First-principles data

| Formula | Case | Theory | Remark | Result |
|---|---|---|---|---|
| OH-terminated m-HfO₂(1̄11) (terminal OH: 2.3 nm⁻², bridging OH: 2.3 nm⁻²) | C atom (bonded to 3 H and Si; one of 3 alike) of intact adsorbed SiMe3(NMe2), coverage 0.76 per nm² | r²SCAN ΔSCF on r²SCAN+rVV10 geometries | not checked against measurements | core-level C 1s binding-energy shift (relative to C bonded to 3 H and Si in gaseous SiMe3(NMe2)) -0.13 eV |
| clean α-Al₂O₃(0001) surface | C atom (bonded to H and 2 C; one of 4 alike) of intact adsorbed benzotriazole, coverage 0.73 per nm² | r²SCAN ΔSCF on r²SCAN+rVV10 geometries | not checked against measurements; less sure, as electrons probably drifted into a level that the hole pulls down | core-level C 1s binding-energy shift (relative to C bonded to H and 2 C in gaseous benzotriazole, a mean over 4 such atoms) -0.40 eV; final-state (screening) part of the C 1s shift (relative to C bonded to H and 2 C in gaseous benzotriazole, a mean over 4 such atoms) -0.74 eV |
| dehydrated amorphous SiO₂ surface exposing strained silicon atoms and bearing 1.4 free OH groups per square nanometer | C atom (in C3H7O; bonded to 3 H and C; one of 2 alike) of reacted iPrOH (split into C3H7O (on Si) and H (on O)), coverage 0.69 per nm² | PBEsol ΔSCF on r²SCAN+rVV10 geometries | not checked against measurements; one small patch, and a learned potential made the glass; the surface is metastable, as it has a lower form; other products may be lower | core-level C 1s binding-energy shift (relative to C bonded to 3 H and C in gaseous iPrOH, a mean over 2 such atoms) -0.29 eV |